Calculated properties

## rhombohedral Li2TaSbO6 (R-3)
vdW-DF-C09 results
remark: without LO-TO splitting
highest optical phonon frequency at Γ: 819 1/cm

## tetragonal SrAl2SnO6 (P4/mmm)
PBE results
average volume per atom: 10.6 Å3/atom

## TiN (titanium nitride), at 9 GPa
PBEsol results
electronic density of states at the Fermi level N(E_F): 0.396 states/eV per atom
average Fermi velocity: 7.521 10⁵ m/s

## rhombohedral ordered Ti0.6Zr0.4N (R-3m)
LDA results
near-Fermi-level density of states (DOS, window half-width ≈ 0.2 eV): 0.388 states/eV per atom